When KNiScS3 (space group P21/m) is calculated with r²SCAN, the hole effective mass along b is 0.81 m0 and the m*_h (∥ [101]) is 2.4 m0. We ran r2SCAN+U on Ac2FeNpO8 (space group P-1) and found that its m*_h (8° off [01−1]) is 4.0 m0, its m_h* (20° from b) is 10 m0 and its hole effective mass at 6° from the normal to the bc plane is 11 m0. We ran r2SCAN+rVV10 on BaAgSb (space group I4_1md) and found that its effective mass of holes in the a–b plane is 0.44 m0 and its hole effective mass along the c axis is 1.2 m0. We ran r²SCAN on CsUO2(NO3)3 (space group R-3c) and found that its hole effective mass along the c axis is 34 m0. We ran r²SCAN on CaSnN2 (space group R-3m) and found that its effective mass of holes in the a–b plane is 0.89 m0 and its hole effective mass along the c axis is 0.64 m0. When CsOsHCl6 (space group P-1) is calculated with r2SCAN+rVV10, the m*_h (17° off [10−1]) is 6.3 m0, the m*_h (12° off [111]) is 17 m0 and the m*_h (9° off [01−1]) is 30 m0. When C4H12Cu3N20 (space group P-1) is calculated with r2SCAN+rVV10, the hole effective mass m_h* at 5° from [100] is 3.7 m0, the m*_h (13° off [01−1]) is 11 m0 and the m*_h (7° off [111]) is 24 m0. We ran r²SCAN on CsK2Mg2F7 (space group I4/mmm) and found that its effective mass of holes in the a–b plane is 1.6 m0. When Mg3MnTe4 (space group P-4m2) is calculated with r2SCAN+rVV10, the effective mass of holes in the a–b plane is 2.1 m0 and the hole effective mass along the c axis is 1.7 m0. We ran r2SCAN+U+rVV10 on RbLiMnCl4 (space group P2_1/m) and found that its hole effective mass along b is 8.9 m0, its hole effective mass along the c axis is 13 m0 and its m_h* (⊥ bc plane) is 45 m0. When GdAu2O4 (space group C2/c) is calculated with r²SCAN, the effective hole mass along a direction tilted 4° from the c axis is 5.9 m0, the hole effective mass along b is 14 m0 and the hole effective mass at 4° from the normal to the bc plane is 19 m0. When Cu(OH)F (space group P2_1/c) is calculated with r2SCAN+rVV10, the hole effective mass along b is 3.9 m0, the hole effective mass at 12° from the c* axis is 10 m0 and the hole effective mass m_h* at 12° from [100] is 19 m0. When C16H14N4O2 (space group P-1) is calculated with r2SCAN+rVV10, the m_h* (12° from b) is 15 m0 and the m*_h (21° off [111]) is 31 m0. We ran r2SCAN+rVV10 on BaAuSbSe3 (space group P2_1/m) and found that its hole effective mass along b is 0.40 m0 and its hole effective mass along a is 3.2 m0. We ran r2SCAN+rVV10 on USeBr (space group P-1) and found that its hole effective mass at 12° from the c* axis is 5.2 m0, its m*_h (8° off [1−10]) is 9.1 m0 and its m*_h (15° off [110]) is 12 m0. We ran r²SCAN on BaSc2(P2O7)2 (space group P-1) and found that its m_h* (42° from b) is 4.9 m0, its effective hole mass along a direction tilted 35° from the c axis is 10 m0 and its effective hole mass at 33 degrees from the direction perpendicular to the a–c plane is 12 m0. When RbTlIn2Br8 (space group I-4) is calculated with r2SCAN+rVV10, the effective mass of holes in the a–b plane is 3.6 m0 and the hole effective mass along the c axis is 8.3 m0. When NaDyP2S6 (space group P-1) is calculated with r²SCAN, the m*_h (5° off [11−1]) is 1.1 m0, the m*_h (15° off [111]) is 2.5 m0 and the m*_h (13° off [1−10]) is 9.3 m0. We ran r2SCAN+U on CoMn(PO4)2 (space group P2_1/m) and found that its hole effective mass along b is 0.60 m0 and its hole effective mass along a is 3.5 m0. We ran r²SCAN on KLiTiS3 (space group C2/c) and found that its hole effective mass at 8° from the c* axis is 0.44 m0, its hole effective mass m_h* at 8° from [100] is 0.64 m0 and its hole effective mass along b is 1.9 m0. When NaUCl5 (space group C2/c) is calculated with r2SCAN+U, the hole effective mass m_h* at 12° from [100] is 31 m0 and the hole effective mass along b is 38 m0. We ran r2SCAN+rVV10 on BiCdBr (space group Cm) and found that its hole effective mass at 10° from the normal to the bc plane is 0.24 m0, its effective hole mass along a direction tilted 10° from the c axis is 1.8 m0 and its hole effective mass along b is 1.8 m0. We ran r2SCAN+rVV10 on C9H10Cl2N2 (space group P-1) and found that its m*_h (18° off [01−1]) is 2.0 m0, its effective hole mass along a direction tilted 20° from the c axis is 2.6 m0 and its hole effective mass at 3° from the normal to the bc plane is 3.2 m0. When C20H16Cl4 (space group P-1) is calculated with r2SCAN+rVV10, the hole effective mass at 34° from the normal to the bc plane is 4.5 m0, the m*_h (19° off [110]) is 8.7 m0 and the m*_h (21° off [01−1]) is 26 m0.